compound, space group, system, functional, remark, result
GaN, P63mc, "wurtzite structure, in uniaxial strain normal to (10-10), lateral lattice held", DFT (PBEsol), -, true tensile stress (at 16.4% tensile strain) 35.9 GPa; true tensile stress (at 18% tensile strain) 35.4 GPa; true tensile stress (at 21% tensile strain) 28.4 GPa
Ta, Im-3m, "under a constant hydrostatic tension of 2 GPa, in tension along [100], other stresses relaxed, stress and strain counted from the hydrostatic state", RPBE, -, true tensile stress (at 1% tensile strain) 1.20 GPa; true tensile stress (at 2.5% tensile strain) 3.03 GPa; true tensile stress (at 5% tensile strain) 5.86 GPa; true tensile stress (at 7.5% tensile strain) 7.92 GPa; true tensile stress (at 10% tensile strain) 9.66 GPa; true tensile stress (at 12.5% tensile strain) 11.1 GPa
rhombohedral LiTaO3, No. 161, "LiNbO3-type, uniaxial strain perpendicular to (11-20), lateral lattice parameters fixed", DFT (PBEsol), -, true tensile stress (at 15% tensile strain) 11.8 GPa; true tensile stress (at 18% tensile strain) 11.2 GPa
cubic CoSi2, No. 225, "fluorite structure, [111] tension superimposed on a constant hydrostatic tension of 2 GPa, other stress components relaxed, stress and strain relative to the hydrostatic state", DFT (r2SCAN), the structure may change to another form before the highest stress, true tensile stress (at 9.4% tensile strain) 12.5 GPa; true tensile stress (at 10% tensile strain) 12.5 GPa; true tensile stress (at 12.5% tensile strain) 16.7 GPa; true tensile stress (at 15% tensile strain) 21.1 GPa; true tensile stress (at 17.5% tensile strain) 25.1 GPa; true tensile stress (at 20% tensile strain) 28.4 GPa
cubic W, No. 229, "relaxed [111] tensile loading at a fixed hydrostatic pressure of 4 GPa, with the pressurized crystal as the stress and strain reference", DFT (PBEsol), -, true tensile stress (at 1% tensile strain) 3.84 GPa; true tensile stress (at 2.5% tensile strain) 8.95 GPa; true tensile stress (at 5% tensile strain) 16.5 GPa; true tensile stress (at 7.5% tensile strain) 22.7 GPa; true tensile stress (at 10% tensile strain) 27.1 GPa; true tensile stress (at 12.5% tensile strain) 31.1 GPa
C, Fd-3m, "under a constant hydrostatic pressure of 8 GPa, in tension along [100], other stresses relaxed, stress and strain counted from the hydrostatic state", RPBE, -, true tensile stress (at 15% tensile strain) 132.8 GPa; true tensile stress (at 17.5% tensile strain) 149.1 GPa; true tensile stress (at 20% tensile strain) 163.3 GPa; true tensile stress (at 22.5% tensile strain) 175.9 GPa; true tensile stress (at 25% tensile strain) 186.6 GPa; true tensile stress (at 27.5% tensile strain) 195.6 GPa
Si, No. 227, "ordered alloy with Ge substituting for 1 of 8 Si atoms, P-43m Si7Ge cell, zero net charge, [111] tensile loading, transverse and shear stresses relaxed", DFT (PBEsol), -, true tensile stress (at 1% tensile strain) 1.71 GPa; true tensile stress (at 2.5% tensile strain) 4.21 GPa; true tensile stress (at 5% tensile strain) 8.14 GPa; true tensile stress (at 7.5% tensile strain) 11.7 GPa; true tensile stress (at 10% tensile strain) 14.7 GPa; true tensile stress (at 12.5% tensile strain) 17.2 GPa
tetragonal MoSi2, No. 139, "C11b-type structure, tensile axis [110], uniaxial stress state", DFT (r2SCAN), -, true tensile stress (at 1% tensile strain) 4.33 GPa; true tensile stress (at 2.5% tensile strain) 10.3 GPa; true tensile stress (at 5% tensile strain) 18.9 GPa; true tensile stress (at 7.5% tensile strain) 25.7 GPa; true tensile stress (at 10% tensile strain) 30.9 GPa
tetragonal TiAl, No. 123, "L10 structure, in tension along [001], other stresses relaxed", DFT (r2SCAN), -, true tensile stress (at 15% tensile strain) 17.9 GPa; true tensile stress (at 17.5% tensile strain) 20.8 GPa
GaAs, No. 216, "ordered alloy with P substituting for 1 of 8 As atoms, F-43m Ga8As7P cell, zero net charge, [111] tensile loading, transverse and shear stresses relaxed", RPBE, -, true tensile stress (at 14% tensile strain) 9.82 GPa; true tensile stress (at 15% tensile strain) 9.79 GPa; true tensile stress (at 16.2% tensile strain) 9.49 GPa; true tensile stress (at 17.5% tensile strain) 8.98 GPa
cubic RuAl, No. 221, "uniaxial tension along [100] superimposed on a constant hydrostatic tensile stress of 2 GPa, other stress components relaxed, stress and strain relative to the hydrostatic state", DFT (PBEsol), -, true tensile stress (at 1% tensile strain) 2.19 GPa; true tensile stress (at 2.5% tensile strain) 5.28 GPa; true tensile stress (at 5% tensile strain) 9.95 GPa; true tensile stress (at 7.5% tensile strain) 14.1 GPa; true tensile stress (at 10% tensile strain) 17.6 GPa; true tensile stress (at 12.5% tensile strain) 20.6 GPa
cubic InP, No. 216, "under uniaxial tension along [100], all other stress components relaxed", DFT (r2SCAN), -, true tensile stress (at 15% tensile strain) 11.1 GPa; true tensile stress (at 17.5% tensile strain) 13.0 GPa; true tensile stress (at 20% tensile strain) 14.8 GPa; true tensile stress (at 22.5% tensile strain) 16.5 GPa; true tensile stress (at 25% tensile strain) 18.0 GPa; true tensile stress (at 27.5% tensile strain) 19.1 GPa
BN, P63/mmc, "layered hexagonal structure, in tension along [0001], other stresses relaxed", rev-vdW-DF2, -, true tensile stress (at 1% tensile strain) 0.32 GPa; true tensile stress (at 2.5% tensile strain) 0.73 GPa; true tensile stress (at 5% tensile strain) 1.26 GPa; true tensile stress (at 7.5% tensile strain) 1.63 GPa; true tensile stress (at 10% tensile strain) 1.87 GPa; true tensile stress (at 12.5% tensile strain) 2.00 GPa
TiN, Fm-3m, "in tension along [111], other stresses relaxed", RPBE, -, true tensile stress (at 1% tensile strain) 4.05 GPa; true tensile stress (at 2.5% tensile strain) 10.0 GPa; true tensile stress (at 5% tensile strain) 19.6 GPa; true tensile stress (at 7.5% tensile strain) 28.7 GPa; true tensile stress (at 10% tensile strain) 37.5 GPa; true tensile stress (at 12.5% tensile strain) 45.7 GPa
monoclinic HfO2, No. 14, "laterally constrained uniaxial deformation normal to (001), baddeleyite structure, a < b < c, monoclinic angle β = 100°", DFT (PBEsol), -, true tensile stress (at 8.6% tensile strain) 19.1 GPa; true tensile stress (at 9% tensile strain) 4.22 GPa
tetragonal BaTiO3, No. 99, "tetragonal perovskite structure, in tension along [110], other stresses relaxed", DFT (PBEsol), "in r2SCAN the structure is unstable, or nearly so, even before it's strained", true tensile stress (at 1% tensile strain) 2.69 GPa; true tensile stress (at 2.5% tensile strain) 6.55 GPa; true tensile stress (at 5% tensile strain) 12.5 GPa; true tensile stress (at 7.5% tensile strain) 17.9 GPa; true tensile stress (at 10% tensile strain) 22.8 GPa; true tensile stress (at 12.5% tensile strain) 27.1 GPa